Simulation summary

PBE0-D3(BJ)/SMD//B3LYP-D4 predicts that Hf–O bond cleavage in Hf(OH)F₂-OHf(OH)₃ (a cluster model of HfO₂) by H₂O₂ in aqueous solution with the reagent's O–O bond left intact (3 further explicit waters, etchant at 1 mol/L, a path on which the metal first binds the new group) (remark: this method missed its lab check; in ωB97M-V/SMD it lies below a neighboring minimum, so is no barrier from that side; includes the metal's uptake of water; the metal may hold too few waters; forms with a further bridge, which can be much lower, were left out) has a Gibbs free energy of the second transition state (H transfer) relative to the separated reactants at 25 °C of -88.7 kJ/mol.
PBE0-D3(BJ)/SMD//B3LYP-D4 gives the aqueous cleavage of the Si-Ge bond of SiH2-Ge on an edge of a ten-atom cage cut from silicon and capped with H, as on a (100) face, with Si elsewhere (a cluster model of SiGe) by F⁻ (3 further explicit waters, etchant at 1 mol/L, associative path) (remark: this method missed its lab check; no saddle was found, so a constrained structure stands in for it) a Gibbs energy at 25 °C of the second transition state, where the silicon–germanium bond breaks, referenced to infinitely separated reactants of 73.1 kJ/mol.
LC-ωPBE-D3(BJ)/SMD//B3LYP-D4 predicts that the aqueous etch step in which water breaks the Si-O bond of the Hf-silicate cluster SiF₃-OHf(OH)₃ with the aid of H₃PO₄ (3 further explicit waters, etchant at 1 mol/L, associative path) (remark: this method missed its lab check; in ωB97M-V/SMD it lies below a neighboring minimum, so is no barrier from that side; includes the metal's uptake of water; the metal may hold too few waters; forms with a further bridge, which can be much lower, were left out) has a Gibbs free energy of the second transition state (H transfer) relative to the separated reactants at 25 °C of -41.4 kJ/mol and a relative Gibbs energy of TS4 (hydrogen transfer, 25 °C, separated reactants taken as zero) of -39.9 kJ/mol.
ωB97M-V/C-PCM//B3LYP-D4 predicts that the aqueous cleavage of the Ga-As bond of GaCl2(H2O)-AsH2 (a cluster model of GaAs) by water (3 further explicit waters, in pure water, hydrolysis) (remark: this method missed its lab check; in ωB97M-V/SMD it lies below a neighboring minimum, so is no barrier from that side; includes the metal's uptake of water; the metal may hold too few waters) has a Gibbs energy at 25 °C of the second transition state, where the gallium–arsenic bond breaks, referenced to infinitely separated reactants of 27.6 kJ/mol.
ωB97M-V/SMD//B3LYP-D4 predicts that the aqueous Si-N bond scission in Si(SiH₃)₃-NHSiH₃, a silicon-rich nitride cluster, by the HF₂⁻ anion (3 further explicit waters, etchant at 1 mol/L, associative path) (remark: this method missed its lab check; no saddle was found, so a constrained structure stands in for it) has a Gibbs energy at 25 °C of the second transition state, where the silicon–nitrogen bond breaks, referenced to infinitely separated reactants of 6.6 kJ/mol.
r2SCAN-D4/SMD//B3LYP-D4 predicts that Si–N bond scission by NH₄⁺/HF₂⁻ in water for the Si(NH₂)₃-N(SiH₃)₂ cluster model of silicon nitride (3 further explicit waters, etchant at 1 mol/L, its parts already together, associative path) (remark: this method missed its lab check) has a Gibbs free energy of the second transition state (H transfer) relative to the separated reactants at 25 °C of -26.2 kJ/mol and a relative Gibbs energy of the third transition state (Si-F bond formation, 25 °C, separated reactants = 0) of -13.6 kJ/mol.
r2SCAN-D4/SMD//B3LYP-D4 predicts that cleavage of the Ti–N bond in Ti(OH)₃-NHTi(OH)₃ by HO₂⁻ in aqueous solution, the O-O bond of the attacking HO₂⁻ staying whole, Ti(OH)₃-NHTi(OH)₃ modelling oxidized Ti nitride surfaces (3 further explicit waters, etchant at 1 mol/L, a path on which the metal first binds the new group) (remark: this method missed its lab check; in ωB97M-V/SMD it lies below a neighboring minimum, so is no barrier from that side; includes the metal's uptake of water; the metal may hold too few waters; forms with a further bridge, which can be much lower, were left out) has a Gibbs free energy of the second transition state (H transfer) relative to the separated reactants at 25 °C of -76.5 kJ/mol.
ωB97M-V/SMD//B3LYP-D4 predicts that HF-mediated Ge–O bond scission in the GeO₂ model cluster Ge(OH)₃-OGe(OH)₃ in water (2 further explicit waters, etchant at 1 mol/L, associative path) (remark: this method missed its lab check; in ωB97M-V/SMD it lies below a neighboring minimum, so is no barrier from that side) has a Gibbs free energy of the second transition state (H transfer) relative to the separated reactants at 25 °C of 19.2 kJ/mol.